Q: What does r²SCAN+rVV10 give for AgS2O6F2 (silver(II) fluorosulfate) (space group P2_1/c)?
A: The bulk modulus is 22 GPa.

Task: estimate the r²SCAN result for HfV2Ga4 (space group I4/mmm).
Answer: bulk modulus 129 GPa

Task: estimate the r²SCAN result for Cu2CdSiTeSe3 (space group Cm).
Answer: formation energy -0.4 eV per atom

Task: estimate the r²SCAN result for β-dicalcium silicate (space group P2_1/c).
Answer: shear modulus 56 GPa and Young's modulus 144 GPa
When Ca2SiO4 (phase not stated) is measured, the Young's modulus is 140 GPa.